Computed values

At the DFT-LDA level, BaCaScNbO6 in F-43m (remark: doubtful: it includes the strain energy of another functional's geometry) shows a ΔE_mix vs. Fm-3m Ba2ScNbO6 and Fm-3m Ca2ScNbO6 of 9.188 meV/atom.